First-principles data

DFT (r2SCAN) predicts that Na2CuPS4 [I-4] has an E_form of -0.8 eV/atom.
MS0 predicts that RhPtZnIn [Pmmm] has an E_form of -0.5 eV/atom.
MS2 gives Ta7In [Fm-3m] (remark: doubtful: it includes the strain energy of another functional's geometry) an E_form of 0.2 eV/atom.
mBEEF predicts that Sc3InO [Pm-3m] has an E_form of -1.6 eV/atom.
DFT (LDA) gives InAl3NSb3 [R3m] an E_form of -0.1 eV/atom.
DFT-PBEsol predicts that YOsGe3 [I4mm] has an E_form of -0.4 eV/atom.
DFT (r2SCAN) gives Ba2SeF2 [I4/mmm] an E_form of -3.5 eV/atom.
r²SCAN-L gives Ga4AlInAs2Sb4 [C2] an E_form of -0.3 eV/atom.